{"formula": "Ti2TaNbO8", "sg": "C222", "xc": "DFT-PBE", "remark": "doubtful", "electronic DOS in a window of about ±0.4 eV centered on the Fermi energy [states/eV per atom]": 0.516, "spin polarization around the Fermi energy [%]": 63.51}
{"formula": "monoclinic PbTaSi2C2Ge2", "sg": "P2, monoclinic", "xc": "SCAN", "remark": "doubtful: the average over energy may be far from the value at the Fermi level itself, and can even change the other way", "electronic DOS in a window of about ±0.4 eV centered on the Fermi energy [states/eV per atom]": 0.293}